* tetragonal RuIn<sub>2</sub> [P4/mmm, #123], In-site Mg, sublattice concentration 1/16: r2SCAN substitution energy 0.0 eV
* tetragonal V<sub>8</sub>Rh [I4/mmm, #139], vanadium-site Fe (next to 8 V), sublattice concentration 1/24: HSE06 substitution energy 0.5 eV
* alpha-Nb<sub>2</sub>C [Pnma, #62], C-site B, sublattice concentration 1/8: PBEsol substitution energy 0.9 eV
* monoclinic TiWNi<sub>2</sub>Si<sub>2</sub> [P2<sub>1</sub>/m, #11], Ni-site Mn (site 2 of 2), sublattice concentration 1/8: PET-OMat-S (machine-learned potential) substitution energy 0.4 eV
* hexagonal Hf<sub>2</sub>Ni<sub>12</sub>P<sub>7</sub> [P-6, #174], Hf-site Ti (15-fold site), sublattice concentration 1/4: PBEsol substitution energy 0.4 eV
* hexagonal Zr<sub>6</sub>IrSn<sub>2</sub> [P-62m, #189], Sn-site Pb, sublattice concentration 1/6: HSE06 substitution energy 0.7 eV
* Cd2GeSiP4 [I-4], S substituting for P, 1 in 20: SOGGA (remark: doubtful: it includes the strain energy of another functional's geometry) substitution energy 0.2 eV
* ScHfZr6 [Amm2], Nb substituting for Hf, 1 in 4: r2SCAN+D3(BJ)-ATM substitution energy 0.6 eV
* cubic Laves phase LaRh<sub>2</sub>, Rh-site Ni, sublattice concentration 1/16: optPBE-vdW (remark: doubtful: it includes the strain energy of another functional's geometry) substitution energy 0.3 eV
* Au8Sn [I4/mmm], Bi substituting for Sn, 1 in 8: PET-MAD-S 1.6 (machine-learned potential) substitution energy 0.5 eV
* trigonal Zr<sub>2</sub>PtS<sub>6</sub> [P-3m1, #164], Pt-site Bi, sublattice concentration 1/4: HSE06+D3(BJ) (remark: doubtful: it includes the strain energy of another functional's geometry) substitution energy 1.6 eV
* monoclinic In<sub>3</sub>GaAl<sub>2</sub>As<sub>6</sub> [Pm, #6], Al-site Ge (site 2 of 2), sublattice concentration 1/4: PBEsol+D3 (remark: doubtful: it includes the strain energy of another functional's geometry) substitution energy 1.3 eV